Simulation summary

crystal, symmetry, case, method, remark, result
Sc2YN3, C2/m, -, PET-OMat-S (machine-learned potential), -, atomic volume 12.6 Å³/atom
PdTa2S6, -, two-dimensional crystal, DFT (PBE), -, work function 5.44 eV
V2NbTa3N6, P-6, -, PET-OMat-S (machine-learned potential), -, atomic volume 10.9 Å³/atom
CrNaSe2 (11-20), R-3m, 5.7 Å thin film, DFT-LDA, -, largest on-site spin moment 3.225 μ_B
AsSbSe2Te, R3m, "two-dimensional crystal, 1L", PBE+D3(BJ), -, formation energy -0.04 eV per atom
CaBrCl (110), P2/m, 14.2 Å thin film, HSE06@PBE, -, valence band maximum below the vacuum level 7.79 eV
GaAl2As3, Imm2, "(010) surface, 12.2 Å film", PET-MAD-S 1.6 (machine-learned potential), -, E_surf 0.87 J m-2
Ti4N4SO, Cm, -, MACE-MPA-0+D3(BJ) (machine-learned potential), -, formation energy -1.55 eV per atom
GeSi11, P3m1, "N-on-Ge substitution, 1 in every 4 substituted", DFT-LDA, -, energy of substitution 0.60 eV
TiCoSb, R3m, "Ge substituting for Sb, under -2% of biaxial strain in the (111) plane (on the ordered crystal's own axes), 1 in 8", mBJ, -, calculated width of the largest electronic gap close to E_F 0.985 eV; calculated E_gap (HOMO-LUMO) 0.000 eV
Al, -, "(111) film, about 12 Å thick", DFT (PBE), -, unit-cell edge length a 2.855 Å; mean nearest-neighbour (NN) spacing 2.855 Å; thickness between the outermost atoms 9.433 Å
3R-WS2, -, "two-dimensional crystal, 5-layer", vdW-DF-cx, doubtful, electron affinity 4.04 eV
Zn3Mg3TeSe5, P31m, -, DFT (PBEsol), -, hole conductivity effective mass (directional harmonic mean) 0.313 m₀; Hill-averaged shear modulus G_H 18.13 GPa; E_VRH 48.81 GPa; maximum zone-centre phonon frequency ω_max of the modelled cell 294.9 cm^-1; formation energy referenced to the P3m1 phases of MgZnTe2 and MgZnSe2 -11.51 meV atom⁻¹; ν_H 0.346
ordered Sn0.25Si0.25Ge0.5, C2/m, -, SCAN, doubtful: it includes the strain energy of another functional's geometry, formation energy 0.09 eV per atom
Sn4Ni3, C2/m, -, DFT-LDA, -, electronic density of states near the Fermi level (within about 0.2 eV) 0.449 states/eV per atom
Pt2SeSTe2, P3m1, -, PBE+D3(BJ), -, atomic volume 21.0 Å³/atom